DFT results

* TiPtSn (space group F-43m), on the lattice of TiPtGe: DFT-LDA calculated energy gap 0.90 eV